{"compound": "a-B0.68H0.27N0.05 (ρ = 1.439 g/cm³)", "method": "r2SCAN+rVV10", "remark": "a learned potential made the glass; this method failed its lab check; its conductivities tend to be low", "Allen-Feldman thermal conductivity (100 K) [W/(m K)]": 0.222, "Allen-Feldman thermal conductivity (150 K) [W/(m K)]": 0.328, "Allen-Feldman thermal conductivity (200 K) [W/(m K)]": 0.421, "Allen-Feldman thermal conductivity (250 K) [W/(m K)]": 0.499, "Allen-Feldman thermal conductivity (400 K) [W/(m K)]": 0.651, "Allen-Feldman thermal conductivity (500 K) [W/(m K)]": 0.706}
{"compound": "amorphous Zr65Ti22Bi13 oxide", "method": "r2SCAN+rVV10", "remark": "a learned potential made the glass; this method failed its lab check; its conductivities tend to be low", "Allen-Feldman thermal conductivity (600 K) [W/(m K)]": 1.13}
{"compound": "a-As13S31Se41Te15", "method": "r2SCAN+rVV10", "remark": "a learned potential made the glass; this method failed its lab check; its conductivities tend to be low", "Allen-Feldman thermal conductivity (600 K) [W/(m K)]": 0.134}
{"compound": "a-As35Sb31Se34", "method": "r2SCAN+rVV10", "remark": "a learned potential made the glass; this method failed its lab check; its conductivities tend to be low", "Allen-Feldman thermal conductivity (100 K) [W/(m K)]": 0.143, "Allen-Feldman thermal conductivity (150 K) [W/(m K)]": 0.151, "Allen-Feldman thermal conductivity (200 K) [W/(m K)]": 0.154, "Allen-Feldman thermal conductivity (250 K) [W/(m K)]": 0.156, "Allen-Feldman thermal conductivity (400 K) [W/(m K)]": 0.157, "Allen-Feldman thermal conductivity (500 K) [W/(m K)]": 0.158}